PBEsol gives rhombohedral NiBaSe<sub>2</sub>O<sub>8</sub> (space group R-3, #148) a highest spin moment of any atom of 1.558 μ_B and a median of the energy distribution of optical transitions of 7.892 eV.
SCAN+rVV10 gives tetragonal HfCrF<sub>6</sub> (space group I4/mmm, #139) (spins alternating (101) planes) a highest spin moment of any atom of 3.753 μ_B.
mTASK predicts that trigonal manganese monoselenide (space group P-3m1, #164) has a highest spin moment of any atom of 4.556 μ_B.
PBEsol gives Mg5Ni3O8 (space group R-3m) (spins 120° order) a highest spin moment of any atom of 1.538 μ_B and a ΔE with respect to the FM-start solution of 23.07 meV per Ni atom.
HSE06 gives monoclinic Ti<sub>2</sub>Si<sub>2</sub>O<sub>7</sub> (space group C2/m, #12) (+1.5% uniaxial strain along [010]) (remark: doubtful: the run may have ended in a false, metastable or unconverged electronic or spin state) a highest spin moment of any atom of 0.877 μ_B.
HSE06 gives orthorhombic CrGa<sub>2</sub>TeO<sub>8</sub> (space group Cmmm, #65) (+2.4% biaxial strain in the (001) plane) a highest spin moment of any atom of 2.133 μ_B.
WC gives cubic AlPdCr<sub>4</sub>S<sub>8</sub> (space group F-43m, #216) (spins parallel) a highest spin moment of any atom of 2.637 μ_B.
HISS predicts that rhombohedral OsSrF<sub>6</sub> (space group R-3, #148) has a highest spin moment of any atom of 1.270 μ_B.
r²SCAN+D3(BJ) predicts that orthorhombic ErSBr (space group Pmmn, #59) has a highest spin moment of any atom of 2.982 μ_B.
SCAN+rVV10 predicts that trigonal MnLiKCl<sub>6</sub> (space group P312, #149) has a highest spin moment of any atom of 2.940 μ_B.
LAK predicts that tetragonal Mn<sub>6</sub>HgSe<sub>7</sub> (space group I-4m2, #119) has a highest spin moment of any atom of 4.501 μ_B.
HSE06 gives Ruddlesden–Popper V<sub>2</sub>Sr<sub>3</sub>O<sub>7</sub> (at 4.5 GPa) a highest spin moment of any atom of 1.053 μ_B.